First-principles data

- cubic VScF6 in Fm-3m, cubic, neutral Sc on the vanadium site (Sc_{V}), 32-atom cell, from the pure elements: GGA-PBEsol E_form -4.4 eV